DFT results

| Compound | Case | Method | Remark | VBM depth below vacuum [eV] |
|---|---|---|---|---|
| SnO2 | sheet | HSE06@PBE | - | 9.69 |
| Ge2SeTe | sheet | DFT-LDA | doubtful | 4.33 |
| USbAsO₆ | 2D slab, +3% biaxial strain in its plane | r2SCAN meta-GGA | doubtful | 6.66 |
| ScSb3Se4Te2 | sheet, +2% uniaxial strain in its plane, at right angles to a shortest lattice vector | LAK | doubtful | 5.81 |
| Sn2SSe | sheet | DFT (PBEsol) | - | 4.27 |
| CdCl₂ | 2D slab | DFT-LDA | - | 8.20 |
| Pb2SSe | sheet, +0.8% biaxial strain in its plane | HSEsol | doubtful | 4.77 |
| TiS₂ | 2D slab, on the lattice of HfS2 | rSCAN | - | 6.70 |
| NpSO₅ | 2D slab, +3.6% biaxial strain in its plane | HISS | - | 9.02 |
| CdBr₂ | 2D slab, +2% uniaxial strain in its plane, at right angles to a shortest lattice vector, other dimensions held | DFT-LDA | - | 7.46 |
| SnInScTe₄ | 2D slab | HSEsol | doubtful | 4.99 |
| Sn₂PtS₆ | 2D slab | HSEsol | - | 7.01 |